Compound  System  Method  N–Ga bond length at the defect [Å]
rock-salt MgO  Mg-site Ga complexed with O-site N, charge state 0, C_4v symmetry  PBEsol at r2SCAN's lattice  1.914